## amorphous phase of InGaZnO4 (3 K/ps quench), O atom (of a hydroxyl; neighbours In at 2.19 Å (which has 6 O), In at 2.21 Å (6 O), In at 2.26 Å (6 O); H at 1.021 Å; 1.02 Å from the defect) at interstitial H (charge +1; as a hydroxyl; nearest metals Ga at 2.5 Å, Ga at 2.6 Å, In at 2.6 Å, In at 2.7 Å and In at 2.7 Å), 1 eV smearing, energy calibration from the experimental ZnO peak position
r²SCAN with half a core hole results
remark: such values missed their lab check; a learned potential made the glass
O K-edge absorption onset at a cross section of 0.25 Mb: 532.64 eV
center of mass of the O K-edge XAS spectrum between 528 and 548 eV: 540.19 eV
location of the 1st of 4 maxima in the O K-edge absorption cross-section: 534.4 eV
O K-edge absorption peak energy (2nd of 4 peaks): 538.8 eV
O K-edge photoabsorption peak location (no. 3 of 4): 542.0 eV
position of the 4th of 4 absorption peaks at the O K edge: 546.7 eV